orthorhombic Ba₂ZnBi₂ (Ibam, orthorhombic) by HSE06 -> theoretical E_gap 0.57 eV
K3H2F (Immm), (100) surface, 7.7 Å film by PBEsol -> theoretical E_gap 2.70 eV
tetragonal Sc₂TaNbGe₂ (P-4m2, tetragonal) by HSE06 -> theoretical E_gap 0.00 eV
trigonal Pd₂CuIn (P3m1, trigonal) by HISS -> theoretical E_gap 0.00 eV
perovskite CaCrO₃ (001), 10.5 Å film by r2SCAN+rVV10 (remark: not the ground state) -> theoretical E_gap 0.00 eV
tetragonal V₃Cr₂Ru (P4/mmm, tetragonal) by HSEsol -> theoretical E_gap 0.00 eV
rhombohedral SnSi₈C (R3m, rhombohedral) by HSE06 -> theoretical E_gap 0.00 eV
orthorhombic Ti₃Se (Cmcm, orthorhombic) by HSE06 -> theoretical E_gap 0.00 eV
tetragonal Hf₅CoZn₄ (P4/mmm, tetragonal) by r2SCAN+rVV10 -> theoretical E_gap 0.00 eV
orthorhombic CsGaH₄ (Pnma, orthorhombic) by vdW-DF-cx -> theoretical E_gap 5.08 eV
Rb3NbSe3Te (Cmc21) by mTASK -> theoretical E_gap 2.70 eV
cubic InCuSb (F-43m, cubic) by WC -> theoretical E_gap 0.00 eV
CrPt5 (P4/mmm) by MS1 -> theoretical E_gap 0.00 eV
rhombohedral HgSnBi₂ (R-3m, rhombohedral) by HSE12 -> theoretical E_gap 0.00 eV
orthorhombic Cs₂Sb (100) (Pnma, orthorhombic), 16.0 Å film by HISS -> theoretical E_gap 0.36 eV
Cu2HfP2 (C2/m) by HSE06 -> theoretical E_gap 0.00 eV
Ni3CdO7 (R-3) by GAM -> theoretical E_gap 0.54 eV
full-Heusler NbNi₂Sn (110), 8.7 Å film by HSE12s -> theoretical E_gap 0.00 eV [experimental value: bulk NbNi2Sn (Heusler, Fm-3m): band gap = 0 eV (a metal, no gap)]
MgBe2S3 (Cc), (010) surface, 5.5 Å film by WC -> theoretical E_gap 3.16 eV
tetragonal ZrVAg (101) (P4/nmm, tetragonal), 11.8 Å film by HSE06 -> theoretical E_gap 0.00 eV
triclinic Ag₅In₄ (010) (P-1, triclinic), 9.1 Å film by HSE06 -> theoretical E_gap 0.00 eV
tetragonal MoPt₂Ag (110) (P4/mmm, tetragonal), 3.9 Å film by HSE06 -> theoretical E_gap 0.00 eV
monoclinic WMo₂S₆ (Cm, monoclinic) by r2SCAN+D3(BJ)+SOC -> theoretical E_gap 0.98 eV
In2Ga3AsSb4 (R3m) by SOGGA -> theoretical E_gap 0.00 eV